{"formula": "diamond cubic Si", "sg": "Fd-3m", "case": "Ga on Si's site next to In on Si's site, charge -1, spin 1/2, about C3v symmetry, nucleus: Si with 3 Si at 2.33 to 2.34 Å and 1 In at 2.52 Å, 4.2 Å from the atom with the most spin, mean of 3 alike", "xc": "PBEsol on HSE06 geometries", "remark": "the isotropic part lacks core polarization", "isotropic HFCC of ²⁹Si [MHz]": -5.40, "²⁹Si anisotropic HFCC A_aniso (A∥ = A_iso + 2A_aniso) [MHz]": -3.30}
{"formula": "4H-SiC", "sg": "P63mc", "case": "Ni interstitial defect, 4H polytype, charge +1, spin 1/2, about Cs symmetry, nucleus: Si with 4 C at 1.85 to 2.00 Å and 1 Ni at 2.26 Å, 2.26 Å from the atom with the most spin", "xc": "HSE06", "remark": "the isotropic part lacks core polarization", "isotropic HFCC of ²⁹Si [MHz]": -1.10, "²⁹Si anisotropic HFCC A_aniso (A∥ = A_iso + 2A_aniso) [MHz]": -5.35}